First-principles data

[PBE] AgMgP [P-62m]: lowest optical phonon at the zone centre (negative if imaginary) = 58.64 cm⁻¹
[SevenNet-0+D3(BJ) (machine-learned potential)] antimony trisulfide [R-3m]: lowest optical phonon at the zone centre (negative if imaginary) = 41.23 cm⁻¹
[Stillinger-Weber (force field)] HgCdSe2 [P-4m2], -0.5% (001) biaxial strain: lowest optical phonon at the zone centre (negative if imaginary) = 82.40 cm⁻¹
[LDA] silicon carbide [P-6m2]: lowest optical phonon at the zone centre (negative if imaginary) = 71.56 cm⁻¹
[PET-OMat-S (machine-learned potential)] Cu3Mn [P4/mmm] (remark: not the ground state): lowest optical phonon at the zone centre (negative if imaginary) = 130.2 cm⁻¹
[optB88-vdW] WReSe4 [P-6m2]: lowest optical phonon at the zone centre (negative if imaginary) = 25.14 cm⁻¹
[PBE] CuRuWTi [P4mm]: lowest optical phonon at the zone centre (negative if imaginary) = 161.0 cm⁻¹
[PBE] SiTi [Fm-3m], (001)-plane biaxial strain: -1.5%, cell clamped out of plane: lowest optical phonon at the zone centre (negative if imaginary) = 394.9 cm⁻¹
[PBEsol] lanthanum borate [Pnma], pressure: 3 GPa: lowest optical phonon at the zone centre (negative if imaginary) = 105.8 cm⁻¹
[MACE-MPA-0 (machine-learned potential)] L12 Ir3Zr [Pm-3m], +1% (001) biaxial strain: lowest optical phonon at the zone centre (negative if imaginary) = 95.24 cm⁻¹
[PBEsol] cubic strontium fluoride, -1.2% (110) biaxial strain: lowest optical phonon at the zone centre (negative if imaginary) = 217.3 cm⁻¹, mean electronic relative permittivity = 2.291 [measured: unstrained SrF2 (fluorite, Fm-3m): electronic permittivity = 2.08]
[PBEsol] SbBP2 [P3m1]: lowest optical phonon at the zone centre (negative if imaginary) = 69.89 cm⁻¹